[r2SCAN] ZrPd₆Sn (space group #123): K0 = 174 GPa
[r2SCAN+U] Fe5Sn(PO4)6 (space group R3): elastic constant C15 = 8.6 GPa
[r2SCAN] Zr₂MoGa (space group #123): elastic constant C11 = 219 GPa, elastic constant C12 = 104 GPa, elastic constant C13 = 92.9 GPa, elastic constant C33 = 185 GPa, elastic constant C44 = 40.2 GPa, elastic constant C66 = 53.5 GPa
[r2SCAN] La₂AgZn₄Ga₃ (space group #115): DOS at the Fermi level = 0.36 per eV per atom
[r2SCAN] Ba3CaMg2 (space group P4/mmm): elastic constant C11 = 23.0 GPa, elastic constant C12 = 8.5 GPa, elastic constant C13 = 11.8 GPa, elastic constant C33 = 19.3 GPa, elastic constant C44 = 15.1 GPa, elastic constant C66 = 12.9 GPa
[r2SCAN] Cu₂AuZn₃ (space group #65): Cu 3d PDOS per atom integrated over occupied states = 9.8, centroid of the occupied Cu 3d PDOS (EF = 0) = -3.27 eV, Au 5d PDOS per atom integrated over occupied states = 9.8, centroid of the occupied Au 5d PDOS (EF = 0) = -5.51 eV, Zn 3d PDOS per atom integrated over occupied states = 10, centroid of the occupied Zn 3d PDOS (EF = 0) = -7.86 eV
[r2SCAN+rVV10] Sr2EuS3 (space group P-3m1): on-site magnetic moment m_Eu = 6.80 μ_B
[r2SCAN+U] SrNi₃(CO₃)₄ (space group #155): average spin moment per Ni atom including induced moments = 2 μ_B